formula & symmetry & functional & theoretical VBM–CBM gap [eV] \\
\hline
Ac2AlRhO6 & Fm-3m & hybrid DFT (HSE06) & 3.11 \\
tetragonal TiRh$_{4}$Zn$_{2}$Sn & No. 123 & hybrid DFT (HSE06) & 0.00 \\